{"compound": "reduced-density amorphous InGaZnO4 (ρ = 5.53 g cm⁻³)", "system": "O atom (bonded to 3 In and 1 Zn; 3.53 Å from the defect) at an O vacancy (charge 0; the missing O was bonded to 1 Ga and 2 Zn; nearest metals Ga at 1.4 Å, Zn at 1.8 Å, Ga at 2.9 Å, Zn at 3.1 Å and Ga at 3.8 Å)", "method": "HSE06 on r²SCAN geometries", "remark": "such values missed their lab check; a learned potential made the glass", "quadrupole coupling C_Q of ¹⁷O [MHz]": -2.30}